First-principles data

With MN15-L, we obtain for In4NPSbAs (I-4, #82) a calculated Eg of 0.00 eV. With HSE06 hybrid DFT, we obtain for WSc5YO12 (P1, #1) an atomic volume of 11.7 Å³ per atom. Calculations on Sr3Ba3Te2Se4 (C2, #5) with LAK (remark: doubtful: it includes the strain energy of another functional's geometry) yield an E_form of -2.15 eV per atom. Calculations on ordered Mg0.5Zn0.5O (P4/mmm, #123) (at 5 GPa) with DFT-LDA yield an atomic volume of 9.0 Å³ per atom. With r2SCAN meta-GGA, we obtain for Sr6Se3TeS2 (C2/m, #12) (remark: doubtful) a conduction-band effective mass of 0.40 mₑ. With rev-vdW-DF2, we obtain for HfAu2Cs2Se3S (P1, #1) (remark: doubtful) an orientationally averaged effective hole mass (harmonic average) of 0.663 mₑ. Calculations on ordered AlSb0.25As0.75 (P21, #4) with DFT (PBEsol) (remark: without LO-TO splitting) yield a highest phonon wavenumber at q = 0 (without LO–TO splitting) of 340 cm-1. With MS1, we obtain for Fr2KYCl6 (Fm-3m) an atomic volume of 36.4 Å³ per atom. Calculations on Co3NiSi8 (Pm-3m) (+4.5% biaxial strain in the (110) plane, other dimensions held) with GFN1-xTB (tight binding) yield a strain energy of 46.83 meV/atom and a mean in-plane stress σ∥ (positive = tensile) of 10.37 GPa. Calculations on MgBa2H6 (P-3m1, #164) with DSH yield a calculated Eg of 4.55 eV. With r2SCAN meta-GGA, we obtain for niobium arsenide (I41md, #109) (+5.4% shear strain between [100] and [001]) an average nearest-neighbor distance of 2.601 Å, a shortest As nearest-neighbour distance of 2.584 Å and a maximum first-shell bond length around arsenic of 2.666 Å. Calculations on AgZr2Al (P4/mmm) (on the lattice of MgZr2Al) with DFT-LDA yield a calculated Eg of 0.00 eV.